{"compound": "MoC", "space_group": "P6̄m2", "system": "W diffusion via vacancies, replacing molybdenum, with a molybdenum-site vacancy as its partner", "method": "DFT (r2SCAN)", "Bader charge of W (in the lowest state) [e]": 1.60, "magnetic moment of W (in the lowest state) [μB]": 0, "relaxation volume (in the lowest state) [Å³]": -2.1, "shortest W-C distance (in the lowest state) [Å]": 2.16}
{"compound": "an extra W atom in amorphous LaAlO3", "system": "charge +4, mean over cells", "method": "DFT (r2SCAN)", "remark": "a learned potential made the glass", "Bader charge of W (at the start of migration) [e]": 2.24, "net spin moment (at the start of migration) [μB]": 1, "distance from W to its nearest atom (at the start of migration) [Å]": 1.86, "strain energy of the glass (at the start of migration) [eV]": 10.33}
{"compound": "clean Ge(100)-p(2×2) with buckled dimers", "system": "W atom (bonded to 6 F, and to Ge of the surface) of intact adsorbed WF6, areal coverage of 0.78 per square nanometer", "method": "r2SCAN on r2SCAN+rVV10 geometries", "remark": "partly dissociated, with a bond stretched by over 18%", "Bader charge of W (ground state) [e]": 2.96}
{"compound": "Au", "space_group": "Fm-3m", "system": "W migration by the vacancy mechanism, on Au's site, paired with a vacancy of Au", "method": "DFT (r2SCAN)", "Bader charge of W (in the lowest state) [e]": 1.20, "magnetic moment of W (in the lowest state) [μB]": 1.57, "relaxation volume (in the lowest state) [Å³]": -7.3, "shortest W-Au distance (in the lowest state) [Å]": 2.85}